magnesium titanium oxide Mg3TiO4 [P-3m1] by r2SCAN+U -> formation energy -2.88 eV per atom
strontium lanthanum nickel nitride SrLa5Ni2N6 [P4mm] by r²SCAN (remark: the magnetic order is undecided) -> largest atomic moment 0.48 μB, magnetisation 0.06 T, size of the spin polarisation at Fermi level 74 %, lead of parallel spins over the best other order 4 meV per magnetic atom
strontium vanadium oxide SrVO3 [P63/mmc] by r²SCAN -> largest atomic moment 0.71 μB, magnetisation 0.00 T, size of the spin polarisation at Fermi level 0.00 %, lead of parallel spins over the best other order -10 meV per magnetic atom
BeSiN2 [R-3m] by r²SCAN -> shear modulus 185 GPa, Young's modulus 458 GPa
LiY2Cr3O6(CO3)2 [P-1] by r²SCAN -> volume 11.1 Å³ per atom
manganese zinc carbide Mn3Zn3C [Pbcm] by GGA-PBEsol -> shear modulus 83 GPa, Young's modulus 209 GPa
calcium tin sulfide Ca2SnS4 [I-4] by r²SCAN -> electronic permittivity by r2SCAN 3.89
TiWN3 [P2/m] by r²SCAN -> formation energy -1.01 eV per atom
ZrTa2O6(O2) [F222] by r²SCAN -> formation energy -2.82 eV per atom
(12-30) Tb6CrSbTe surface [P-6] by r²SCAN -> surface energy 0.90 J/m²
lanthanum magnesium silicide LaMgSi2 [Cmcm] by r²SCAN -> formation energy -0.59 eV per atom
titanium indium carbide TiIn2C [P3m1] by r²SCAN -> net magnetic moment 0.00 μB per atom
cobalt bromide CoBr2 [Pna21], (110) slab by r2SCAN+rVV10 -> surface energy 0.37 J/m²
lanthanum yttrium silicide La3Y2Si5 [C2/m] by r²SCAN -> largest atomic moment 0.16 μB, magnetisation 0.01 T, size of the spin polarisation at Fermi level 1 %, lead of parallel spins over the best other order -11 meV per magnetic atom
tantalum antimonide Ta3Sb4 [I-43d] by r2SCAN+rVV10 -> volume 21.4 Å³ per atom
InGeSe [R-3m] by r2SCAN+rVV10 -> shear modulus 20 GPa, Young's modulus 51 GPa